| Crystal | Space group | Case | experiment | Functional | Remark | Result |
|---|---|---|---|---|---|---|
| near-interfacial V_O defect with one F atom added, a-Al2O3 on a-SiO2 | - | 0.6 Å into the amorphous Al2O3 from interface 1 | - | DFT-r2SCAN | one site in one model; includes a wider rearrangement of the stack; an unsure charge correction; not checked against measurements | passivation reaction energy (negative if exothermic) exchanging atoms with F2 molecules (Fermi level at mid-gap of amorphous Al2O3) -5.52 eV; passivation reaction energy (negative if exothermic) from HF, releasing 1/2 H2 (Fermi level at mid-gap of amorphous Al2O3) -2.70 eV |
| added K atom in a-Al3O3N | - | charge +1, Fermi level at mid-gap, mean over cells' lowest sites | - | DD-PBE0 on r²SCAN geometries | not checked against measurements; a learned potential made the glass; the glass settled further in some cells | solution energy (against a free K atom) -1.02 eV |
| MoP | P-6m2 | free-standing 0.8 nm thick (0001) film, 5 atomic layers, both faces Mo-terminated, with 5.5 O atoms/nm² adsorbed in an ordered layer on the top face, 300 K, current along [11-20] | - | DFT-r2SCAN | not checked against measurements | ballistic conductance per width 5.86 G₀/nm; ballistic conductance per cross-sectional area 0.572 ×10¹⁵ S/m²; ratio to the bulk's ballistic conductance per area 0.953; ratio to the bulk's conductivity (at the same constant relaxation time) 0.388 |
| isolated ruthenium adatom on the (111) surface of iridium subjected to 3% tensile biaxial strain | - | - | - | transition-state theory on PBEsol with r²SCAN+rVV10's prefactor | not checked against measurements; functionals disagree on its spin | rate per path of hopping in the easiest direction (25 °C) 24 s⁻¹; rate per path of hopping in the easiest direction (100 °C) 4200 s⁻¹; rate per path of hopping in the easiest direction (250 °C) 1.5e+06 s⁻¹; rate per path of hopping in the easiest direction (400 °C) 4e+07 s⁻¹ |
| β-Si3N4(0001) functionalized with NH2 at 6.0/nm² and NH at 6.0/nm² | - | band of the C-H stretch of CH bonded to two C and Hf (5 modes per cell) at the reacting site after the step N-H* + HfCp(NMe2)3 → N-Hf(C5H5)(NMe2)2* + HNMe2, 1.5 nm² cell | - | r²SCAN+rVV10 | such values missed their lab check in r2SCAN+rVV10; the product may have lower forms | harmonic wavenumber (intensity-weighted mean) 3228 cm-1; anharmonic wavenumber (Morse estimate) 3104 cm-1; harmonic wavenumber with D in place of H 2391 cm-1 |
| 180° wall with an (110) wall plane in the polar o-phase (Pca2_1) of Hf0.5Zr0.5O2 | - | with the tetragonal pattern kept and the polar layers in register, cations ordered in planes that alternate along b | - | r²SCAN+rVV10 | not checked against measurements | wall energy 338.7 mJ/m²; barrier for the whole wall to move one step (with oxygen staying in its cation tetrahedron) 58.8 mJ/m²; field that removes the barrier for the whole wall to move at 0 K (with oxygen staying in its cation tetrahedron) 3.6 MV/cm; change in polarization across the wall (with oxygen staying in its cation tetrahedron) 108.1 μC/cm²; expansion across the wall 1 pm |
| otherwise H-saturated Si(001)(2×1) | - | reaction Si3H8(g) → Si2H5* + SiH3* (dissociative adsorption) at neighbouring atoms of two dimers in one row (bare Ge and bare Ge), 2.36 nm² cell | - | RPBE//r²SCAN+rVV10 | not checked against measurements | adsorption energy before reaction (negative if bound) 0.14 eV; reaction energy (from the separated reactants to the product) -1.37 eV |
| clean RuAl(110) | - | Cl atom (in CH3AlCl; bonded to Al, and to Ru of the surface) of reacted AlMeCl2 (split into CH3AlCl (on Ru) and Cl (on Al and Ru)), coverage 1.00 per nm² | - | r²SCAN on r²SCAN+rVV10 geometries | other products may be lower | Bader charge of Cl (ground state) -0.72 e; Bader charge of Cl (with the core hole, counting its charge) -0.10 e; adsorbate's gain of Bader electrons with the core hole (which overstates the charge transfer) 0.59 |
| NaZn4Sb3 | P63/mmc, #194 | r2SCAN structure | - | DFT-r2SCAN | its Fermi surface is small, so slight doping could change this greatly; it has a gap, or nearly one, in some functional, so may be no metal | product ρλ of resistivity and mean free path (constant mean free path, along a) 285 ×10⁻¹⁶ Ω m²; product ρλ of resistivity and mean free path (constant mean free path, along c) 1430 ×10⁻¹⁶ Ω m²; product ρλ of resistivity and mean free path (constant mean free path, from the conductivity's mean over directions) 388 ×10⁻¹⁶ Ω m² |
| wurtzite AlN | P63mc, #186 | Fe interstitial, charge +2, no free-carrier scattering, 1e20 defects/cm³ | - | r²SCAN + T-matrix and Boltzmann transport | this method missed its lab check on dopants that give free carriers; the defect's scattering is probably a little low | mean phonon-defect scattering rate (2 THz) 0.71 ns⁻¹; mean phonon-defect scattering rate (3 THz) 3.9 ns⁻¹; mean phonon-defect scattering rate (4 THz) 13 ns⁻¹; mean phonon-defect scattering rate (6 THz) 63 ns⁻¹; mean phonon-defect scattering rate (8 THz) 120 ns⁻¹; mean phonon-defect scattering rate (12 THz) 150 ns⁻¹ |
| zinc-blende GaP | F-43m, #216 | Zn interstitial, charge +2 | - | DFT-PBEsol | - | distance from Zn to P (the 4 nearest P) 2.41 Å; stretching force constant between Zn and P (the 4 nearest P) 3.5 eV/Å²; distance from Zn to Ga (the 6 nearest Ga) 2.84 Å; stretching force constant between Zn and Ga (the 6 nearest Ga) 1.8 eV/Å² |
| isolated neutral Tc–Hf atom pair | - | lowest electronic state found, relative to the separate atoms | - | scalar-relativistic Hartree-Fock | not checked against measurements; lacks spin-orbit coupling, which matters here | interaction energy (1.1 Å apart) 129.2 eV; interaction energy (1.2 Å apart) 78.79 eV; interaction energy (1.3 Å apart) 48.08 eV; interaction energy (1.4 Å apart) 29.18 eV; interaction energy (1.5 Å apart) 17.70 eV; interaction energy (1.6 Å apart) 11.02 eV |
| orthorhombic Hf0.5Zr0.5O2(100) slab supported on non-crystalline SiO2 | - | O vacancy (charge 0; 1.8 Å into the orthorhombic Hf0.5Zr0.5O2 from the interface; nearest its centre are Zr at 1.8 Å, Hf at 2.0 Å and Zr at 2.2 Å) in a stack | - | PBEsol on HSE06 geometries | atoms' shifts narrowly missed their lab check; one small model of the interface; the alloy is an ordered stand-in | initial-state O 1s binding-energy shift caused by the defect (one atom 2.8 Å from the defect's centre) 0.03 eV; initial-state O 1s binding-energy shift caused by the defect (one atom 2.9 Å from the defect's centre) -0.02 eV; initial-state O 1s binding-energy shift caused by the defect (mean over 2 atoms 3.0 Å from the defect's centre, the 3rd highest in value of 3 sorts there) -0.06 eV; initial-state O 1s binding-energy shift caused by the defect (one atom 3.0 Å from the defect's centre, the 2nd highest in value of 3 sorts there) 0.02 eV; initial-state O 1s binding-energy shift caused by the defect (one atom 3.0 Å from the defect's centre, the highest in value of 3 sorts there) 0.19 eV; initial-state O 1s binding-energy shift caused by the defect (one atom 3.2 Å from the defect's centre) 0.02 eV |
| amorphous In-Ga-Zn oxide (In:Ga:Zn = 3:2:1) | - | O atom (neighbours Ga at 1.83 Å (which has 4 O), In at 2.10 Å (6 O), In at 2.20 Å (6 O)), defect-free, quenched sample 2 | - | DFT-r2SCAN | not checked against measurements; a learned potential made the glass | initial-state O 1s binding-energy shift (relative to its element's mean in the defect-free film) -0.43 eV |
| GaF3(01-12) with an extra GaF3 formula unit | - | reaction Ga* + 3 F* + 2 Al(CH3)3(g) → GaF(CH3)2(g) + 2 AlF(CH3)2(g) at the added Ga atom (originally bonded to 6 F), 2.01 nm² cell | - | rev-vdW-DF2//r²SCAN+rVV10 | r2SCAN+rVV10 missed its lab check on which materials etch | overall reaction energy per atom removed -0.57 eV |
| CsCl-type CaHg | Pm-3m, #221 | - | a = 3.759 Å (CsCl type) | DFT-PBEsol | - | lattice constant a 3.720 Å |
| SiF2N(CH3)2/C49-TiSi2(021) (Si-terminated, a < c < b) | - | - | - | r²SCAN+rVV10//rev-vdW-DF2 | the same calculation in rev-vdW-DF2 missed its lab check | formation energy (against CH4(g), NH3(g), SiH4(g), HF(g) and H2(g)) -2.12 eV |
| the reaction Ru(cyclo[C(CH2CH2)CHCHCHCHCH])* → Ru* + cyclo[C(CH2CH2)CHCHCHCHCH]* on Ru(10-15) | - | - | - | RPBE//rev-vdW-DF2 | this method puts whole depositions too far uphill | reaction energy (each species adsorbed separately) 0.22 eV |
| fragmentation pathway [YOBr]⁺ → YO + [Br]⁺ (gas phase) | - | - | - | ωB97M-V//ωB97X-D3(BJ) | not checked against measurements | dissociation energy at 0 K 6.98 eV |
| reaction Rh(acac)(CO)2* → Rh(acac)(CO)* + CO* on Rh(111) precovered with 10.2 Si per nm² | - | 1.57 nm² cell, acac: acetylacetonate | - | harmonic transition-state theory on rev-vdW-DF2 | this method missed its lab check on clean surfaces' barriers; may be too fast, as any rise to the separated fragments isn't counted | log10 of the forward rate constant in s⁻¹ (200 °C) 4.7; log10 of the forward rate constant in s⁻¹ (300 °C) 6.2; log10 of the forward rate constant in s⁻¹ (400 °C) 7.2; log10 of the reaction probability per collision from the gas (300 °C) 0.0 |
| quartz (SiO2) | P3221, #154 | Si-site Sn next to an O interstitial, charge +1, spin 1/2, about C1 symmetry, nucleus: Si with 4 O at 1.60 to 1.62 Å, 4.33 Å from the atom with the most spin | - | DD-PBE0 on HSE06 geometries | - | net spin on the atom (in its Voronoi cell) 0.000 electrons |
| gas-phase reaction BMe2(SH) → BMe2 + SH | - | - | - | PBE0-D3(BJ) | not checked against measurements | bond dissociation enthalpy at 298 K 450.6 kJ/mol; reaction entropy at 298 K and 1 bar 161 J/(mol K) |
| free-standing SnO2 in the rutile structure (P42/mnm, (101) slab, thickness = 6 cation layers) | - | with 1 × (O replaced by NH) on each face per 27 Å² cell | - | PBEsol on r²SCAN+rVV10 geometries | not checked against measurements | surface energy (mean of both faces, relative to the crystal and free NH3 and H2O at 0 K) 1.8 J/m²; energy relative to the bulk rutile (P42/mnm) phase and free NH3 and H2O at 0 K 498.9 meV per cation; energy change from the bare film (per O replaced by NH, taking up NH3 and giving off H2O, negative if favorable) 0.352 eV |
| wurtzite GaN doped with Si (18.8% of cation sites), charge-compensated by cation vacancies (6.25% of cation sites) | - | stress-free, one quasi-random Ga36Si9N48 cell | - | HSE06 on r²SCAN+rVV10 geometries | this method missed its lab check | computed band gap (counting any defect levels) 3.1 eV |